amorphous SiO₂ with 4.1 OH/nm², reaction O-H* + Si(nPr)(OMe)3 → O-Si(nPr)(OMe)2* + MeOH (Si(nPr)(OMe)3 = trimethoxy(propyl)silane), 1.45 nm² cell, gas at 10 Pa
functional: transition-state theory on rev-vdW-DF2//r2SCAN+rVV10
remark: this method missed its lab check on sticking probabilities; one patch of a glass that a learned potential made; the slab has a lower form
base-10 logarithm of the per-site net rate in s⁻¹ at 150 °C, assuming no competing reactions: -4.3
base-10 logarithm of the per-site net rate in s⁻¹ at 250 °C, assuming no competing reactions: -4.3
base-10 logarithm of the per-site net rate in s⁻¹ at 350 °C, assuming no competing reactions: -4.3
base-10 logarithm of the per-site net rate in s⁻¹ at 450 °C, assuming no competing reactions: -4.3

bare Ru(0001), reaction Hf(NMe2)4 → C8H23HfN4* + H* (by C-H scission; Hf(NMe2)4 = tetrakis(dimethylamido)hafnium) at a full inhibitor layer of benzaldehyde (bound by benzaldehyde → C7H5O* + ½ H2; 2.5 per nm²), less one molecule per cell,, 1.57 nm² cell, gas at 10 Pa
functional: transition-state theory on rev-vdW-DF2//r2SCAN+rVV10
remark: not checked against measurements; assumes that the H is carried off; with estimated vibrations
base-10 logarithm of the per-site net rate in s⁻¹ at 150 °C, assuming no competing reactions: -5.2
base-10 logarithm of the per-site net rate in s⁻¹ at 250 °C, assuming no competing reactions: -5.5
base-10 logarithm of the per-site net rate in s⁻¹ at 350 °C, assuming no competing reactions: -5.6

amorphous Al₂O₃ with 7.2 OH/nm², reaction SiMe3(NMe2) → SiMe3* + NMe2* (SiMe3(NMe2) = (dimethylamino)trimethylsilane), 1.11 nm² cell, gas at 10 Pa
functional: transition-state theory on r2SCAN+rVV10
remark: this method missed its lab check on sticking probabilities; one patch of a glass that a learned potential made; the product can fall back, so it assumes a further step that takes 1 s; the slab has a lower form; with estimated vibrations
base-10 logarithm of the per-site net rate in s⁻¹ at 150 °C, assuming no competing reactions: -17.4
base-10 logarithm of the per-site net rate in s⁻¹ at 250 °C, assuming no competing reactions: -17.1
base-10 logarithm of the per-site net rate in s⁻¹ at 350 °C, assuming no competing reactions: -16.9
base-10 logarithm of the per-site net rate in s⁻¹ at 450 °C, assuming no competing reactions: -16.8

amorphous HfO₂ with 6.7 OH/nm², reaction C5H13O3Si* + H* → C5H14O3Si at a full inhibitor layer of trimethoxy(propyl)silane (bound by Si(nPr)(OMe)3 + H* → SiC5H13O2* + CH4O; 2.5 per nm²), 1.19 nm² cell
functional: transition-state theory on rev-vdW-DF2//r2SCAN+rVV10
remark: r2SCAN+rVV10 missed its lab check on layers' densities and losses; a higher saddle may lie on the way; one patch of a glass that a learned potential made; the loss may only thin the layer
base-10 logarithm of the per-site net rate in s⁻¹ at 150 °C, assuming no competing reactions: 0.2
base-10 logarithm of the per-site net rate in s⁻¹ at 250 °C, assuming no competing reactions: 4.3
base-10 logarithm of the per-site net rate in s⁻¹ at 350 °C, assuming no competing reactions: 6.5
base-10 logarithm of the per-site net rate in s⁻¹ at 450 °C, assuming no competing reactions: 7.7

amorphous Si₃N₄, surface groups: 4.3 NH₂/nm² + 4.3 NH/nm², reaction N-H* + HfI4 → N-HfI3* + HI at a full inhibitor layer of acetylacetone (enol) (bound by Hacac + NH2* → C5H7O2* + NH3; 3.4 per nm²), less one molecule per cell,, 1.16 nm² cell, gas at 10 Pa
functional: transition-state theory on rev-vdW-DF2//r2SCAN+rVV10
remark: not checked against measurements; from a constrained structure, not a true saddle; its edge-sharing tetrahedra may be unusually reactive; one patch of a glass that a learned potential made; the slab has a lower form; with estimated vibrations
base-10 logarithm of the per-site net rate in s⁻¹ at 150 °C, assuming no competing reactions: -25.1
base-10 logarithm of the per-site net rate in s⁻¹ at 250 °C, assuming no competing reactions: -19.0
base-10 logarithm of the per-site net rate in s⁻¹ at 350 °C, assuming no competing reactions: -16.4

amorphous WO₃ with 4.1 OH/nm² (model of the native oxide on W), reaction Ru(tmm)(CO)3 → Ru(tmm)(CO)2* + CO (Ru(tmm)(CO)3 = tricarbonyl(trimethylenemethane)ruthenium), 1.46 nm² cell, gas at 10 Pa
functional: transition-state theory on rev-vdW-DF2//r2SCAN+rVV10
remark: this method missed its lab check on sticking probabilities; one patch of a glass that a learned potential made; with estimated vibrations
base-10 logarithm of the per-site net rate in s⁻¹ at 150 °C, assuming no competing reactions: -13.7
base-10 logarithm of the per-site net rate in s⁻¹ at 250 °C, assuming no competing reactions: -11.2
base-10 logarithm of the per-site net rate in s⁻¹ at 350 °C, assuming no competing reactions: -9.5
base-10 logarithm of the per-site net rate in s⁻¹ at 450 °C, assuming no competing reactions: -8.2

clean W(110), reaction [S]* + Hf(OtBu)4 → OtBu* + [S]Hf(OtBu)3* (Hf(OtBu)4 = tetrakis(tert-butoxo)hafnium) at a full inhibitor layer of butanethiol (bound by BuSH → C4H9* + S* + ½ H2; 2.7 per nm²), 1.48 nm² cell, gas at 10 Pa
functional: transition-state theory on rev-vdW-DF2//r2SCAN+rVV10
remark: not checked against measurements; the product can fall back, so it assumes a further step that takes 1 s; with estimated vibrations
base-10 logarithm of the per-site net rate in s⁻¹ at 150 °C, assuming no competing reactions: -39.7
base-10 logarithm of the per-site net rate in s⁻¹ at 250 °C, assuming no competing reactions: -36.3
base-10 logarithm of the per-site net rate in s⁻¹ at 350 °C, assuming no competing reactions: -33.9

bare TiN(100), reaction [C5H9O2]* + Ru(tmm)(CO)3 → [C5H9O2]Ru(tmm)(CO)2* + CO (Ru(tmm)(CO)3 = tricarbonyl(trimethylenemethane)ruthenium) at a full inhibitor layer of pivalic acid (bound by tBuCOOH → C5H9O2* + ½ H2; 3.9 per nm²), 1.78 nm² cell, gas at 10 Pa
functional: transition-state theory on r2SCAN+rVV10
remark: not checked against measurements; from a constrained structure, not a true saddle; its electronic state is in doubt; the final products' energy is unknown; the reference layer relaxed to a lower form; with estimated vibrations
base-10 logarithm of the per-site net rate in s⁻¹ at 150 °C, assuming no competing reactions: -106.7
base-10 logarithm of the per-site net rate in s⁻¹ at 250 °C, assuming no competing reactions: -86.8
base-10 logarithm of the per-site net rate in s⁻¹ at 350 °C, assuming no competing reactions: -73.2